Simulation summary

Compound	Space group	System	Theory	Remark	Result
clean m-ZrO2(-111)	-	O atom (bonded to H and C, and to Zr of the surface; donating an H bond to O) of intact adsorbed CF3COOH, coverage 0.75 per nm²	PBEsol ΔSCF on r2SCAN+rVV10 geometries	its lab check passed, but had no case like this; at best metastable, as a reacted form is lower; a bond of the surface opens	core-level O 1s binding energy (from the vacuum level of the adsorbate-free surface, calibrated to one measured line) 537.95 eV; core-level O 1s binding-energy shift (relative to the substrate's own line) 2.61 eV
amorphous InGaZnO4 with 6.9 OH groups/nm²	-	surface O atom (bonded to Ga, and to Al of the adsorbate; accepting an H bond from O; 1.2 Å below the adsorbate-free surface's top heavy atom) beside the adsorbed product of the step O-H* + O-AlEt2* → (O)2AlEt* + C2H6 (earlier: AlEt3 monomer binds at O-H and loses Et as C2H6), coverage 0.86 per nm²	r2SCAN ΔSCF on r2SCAN+rVV10 geometries	its lab check passed, but had no case like this; one small patch, and a learned potential made the glass; the surface is metastable, as it has a lower form; the product may have lower forms	core-level O 1s binding energy (from the vacuum level of the adsorbate-free surface, calibrated to one measured line) 534.41 eV; core-level O 1s binding-energy shift (relative to the substrate's own line) -0.14 eV; initial-state part of the O 1s shift (relative to the substrate's own line) -0.72 eV; final-state (screening) part of the O 1s shift (relative to the substrate's own line) 0.58 eV
bare wz-ZnO(10-10)	-	ligand transfer O* + TiF4 → O-TiF3* + F*, which hands F to a top Zn atom (originally bonded to 3 O), 1.34 nm² cell	ωB97M-V//r2SCAN+rVV10	not checked against measurements; a higher saddle may lie on the way; includes a rearrangement of the surface; the ligand ends on another atom; the saddle may be that of another motion	reverse barrier 0.95 eV
alpha-Al2O3	R-3c, No. 167	carbon–gallium defect pair (CO–GaAl), charge +1, spin 1/2, about C1 symmetry, nucleus: Al with 5 O at 1.87 to 2.01 Å and 1 C at 1.94 Å, 1.94 Å from the atom with the most spin	PBEsol on HSE06 geometries	this charge is never the stable one; the isotropic part lacks core polarization	isotropic ²⁷Al hyperfine coupling a -27.3 MHz; axial ²⁷Al hyperfine coupling b (A∥ = a + 2b) 0.82 MHz